{"formula": "S on N's site with added H near the interface of Al2O3 on GaN(0001)", "case": "depth 4.1 Å in the GaN, Ga-polar (0001) face against Al2O3, interface 1", "xc": "HSE06 hybrid DFT", "remark": "one site in one model; this method missed its lab check", "isotropic Ga-69 hyperfine coupling of the atom with the most spin (charge state +1) [MHz]": 1845.2}
{"formula": "interstitial H near the interface of pseudomorphic Al0.5Ga0.5N on GaN(0001)", "case": "6.3 Å into the Al0.5Ga0.5N from interface 1, the Ga face, (0001), of GaN against Al0.5Ga0.5N, bonded to 1 Ga + 1 N at charge +1, bonded to 1 Al + 2 Ga at charge -1", "xc": "HSE06 hybrid DFT", "remark": "one site in one model; the H stays a proton, with its electrons on the stack's own atoms; this method missed its lab check", "isotropic Ga-69 hyperfine coupling of the atom with the most spin (charge state 0) [MHz]": 2144.6}